Calculated properties

ScPt2Sn (Cmcm) by r2SCAN meta-GGA => theoretical VBM–CBM gap 0.0 eV
Pt7Pd (Fm-3m) by revTPSS => theoretical VBM–CBM gap 0.0 eV
iron hemiboride (I4/mcm, tetragonal) by DFT (PBEsol) => theoretical VBM–CBM gap 0.0 eV [expt.: band gap 0 eV (a metal, no gap)]
Sn2BiSbS5 (Cmc21) by HSE06 hybrid DFT => theoretical VBM–CBM gap 0.6 eV
Ag2HgGeSe4 (Pmn21) by HSE12s => theoretical VBM–CBM gap 0.7 eV
GaAlCo2Fe2Ti2 (P-4m2, tetragonal) by DFT (PBEsol) => theoretical VBM–CBM gap 0.0 eV
CH3SiNO (Pnma), at 2 GPa by DD-r2SCANH => theoretical VBM–CBM gap 9.0 eV
LiNGeO (R-3, rhombohedral) by PBE0 => theoretical VBM–CBM gap 3.3 eV